Within rev-vdW-DF2, the reaction SiH$_{4}$* + F* → SiH$_{3}$* + HF* on the Mo(110) surface (remark: not checked against measurements) is found to have a ΔE$_{rxn}$ (species adsorbed separately) of 1.31 eV.